First-principles data

rhombohedral CrVO3 in R32 (under biaxial strain of +2% in the (0001) plane) was studied in DFT (PBE), where its unit-cell edge length a equals 5.022 Å, its length of lattice vector c equals 13.80 Å, its density equals 4.990 g/cm3, its ⟨d_NN⟩ equals 1.984 Å, its shortest O nearest-neighbour distance equals 1.981 Å and its maximum first-shell O–neighbour separation r_max equals 2.054 Å. trigonal ordered Ta0.375Nb0.625N in P3m1 (under biaxial strain of -0.8% in the (0001) plane) was studied in r2SCAN meta-GGA, where its unit-cell edge length a equals 2.924 Å, its length of lattice vector c equals 23.12 Å, its density equals 10.86 g/cm3, its ⟨d_NN⟩ equals 2.219 Å, its shortest Ta nearest-neighbour distance equals 2.215 Å and its maximum first-shell Ta–neighbour separation r_max equals 2.225 Å. Within PBE+U, monoclinic V3TlO7 in P2_1/m is found to have a unit-cell edge length a of 6.799 Å, a b-axis length of 3.851 Å, a length of lattice vector c of 10.72 Å and a conventional unit-cell parameter β of 98.90 °. Within DFT (PBEsol), Zr2MoN3 in P-3m1 (-1% biaxial strain in the (0001) plane) is found to have a unit-cell edge length a of 3.149 Å, a length of lattice vector c of 7.698 Å, a density of 8.049 g/cm3, a ⟨d_NN⟩ of 2.213 Å, a shortest Mo nearest-neighbour distance of 2.182 Å and a maximum first-shell Mo–neighbour separation r_max of 2.182 Å.